When Sc3Ru2Zn4 (C2/m) is calculated with r2SCAN meta-GGA, the elastic Debye temperature is 306.4 K. We ran rSCAN on CuAsSeTe (R-3m) and found that its hole mass (harmonic mean over directions) is 0.357 m_e. We ran AM05 on tetragonal ZrNiAuSi2 (I-4m2, no. 119) and found that its density of states within about 0.2 eV of the Fermi level is 0.357 states/eV per atom. When rhombohedral Y4Ag2ZnGa (R-3m, no. 166) is calculated with r2SCAN meta-GGA, the density is 6.264 g/cm³, the mean distance to the nearest neighbour is 3.091 Å, the lattice constant a is 5.093 Å, the lattice constant c is 25.01 Å and the mean distance from the Ag site to its 14 nearest neighbours is 3.329 Å. We ran PET-OMAD-S (machine-learned potential) on rhombohedral KRhS2 (R3m, no. 160) (remark: without LO-TO splitting) and found that its highest zone-center phonon is 323 cm-1. We ran HSE06 hybrid DFT on tetragonal Pb2CdS3 (I4/mmm, no. 139) (+1.5% (110) biaxial strain) and found that its volume is 25.7 Å³/atom. We ran GGA-PBEsol on tetragonal RhPt2Cu4Ni (I4/mmm, no. 139) and found that its theoretical band gap is 0.00 eV. We ran HLE17 on orthorhombic MoMn3 (Cmcm, no. 63) (remark: doubtful) and found that its magnetic moment is 1.93 μB/atom. We ran PET-OMat-S (machine-learned potential) on tetragonal Co2Rh5Pt (I4/mmm, no. 139) and found that its lowest optical phonon at the zone centre (negative if imaginary) is 75.48 cm⁻¹. We ran GGA-PBEsol on rhombohedral SnB2VO6 (R-3, no. 148) (uniaxial [0001] strain of -1.6%) and found that its volume is 10.6 Å³/atom. We ran HSE06 hybrid DFT on Y3HfO (Pm-3m) and found that its density of states within about 0.2 eV of the Fermi level is 0.863 states/eV per atom. We ran MACE-MPA-0 (machine-learned potential) on monoclinic RbKMoCl4Br2 (C2, no. 5) (uniaxial [001] strain of +1.2%) and found that its volume is 32.0 Å³/atom.